Crystal	Space group	System	Theory	Remark	Result
triclinic tungsten trioxide	P-1	Cu in an interstitial position	r2SCAN with HSE06 band edges	further charges may be stable	transition level above valence band (+3/+2) 0.74 eV; transition level below conduction band (+3/+2) 2.23 eV; transition level above valence band (+2/+1) 2.07 eV; transition level below conduction band (+2/+1) 0.90 eV
strontium magnesium sulfide (SrMg2S3)	P-3m1	Mg self-interstitial	r2SCAN with HSE06 band edges	further charges may be stable	transition level above valence band (+2/+1) 3.42 eV; transition level below conduction band (+2/+1) 0.12 eV; transition level above valence band (+1/0) 3.50 eV; transition level below conduction band (+1/0) 0.03 eV
bcc chromium	-	isolated Ga impurity	r2SCAN	it replaces Cr	heat of solution from its element -0.25 eV; heat of solution at saturation 0.01 eV; change of volume 2.2 Å³ per solute atom
antiperovskite Ba3SnO(111) slab	-	outermost layer Ba3Sn, subsurface O	r2SCAN+rVV10	-	work function 2.7 eV
double perovskite La2ZnPtO6	-	vacancy on the La sublattice	r2SCAN with HSE06 band edges	further charges may be stable	unpaired electrons (charge -2) 1; unpaired electrons (charge -3) 0.00
zinc-blende indium phosphide	-	substitutional Ge on the In site	DD-RSH-CAM	-	transition level below conduction band (+1/0) 0.00 eV
SmMg2H7	P41212	(101) surface, ending in H over 2 H, from the bulk band edges	r2SCAN	4f levels left out	electron affinity 2.9 eV
post-perovskite MgGeO3	Cmcm	Cl on O's site, site 8f at 0 0.37 0.56, in the growth that favours it most	r2SCAN with HSE06 band edges	further charges may be stable	formation energy with Fermi level at valence band top (charge +1) -0.32 eV; formation energy with Fermi level at valence band top (charge -1) 9.14 eV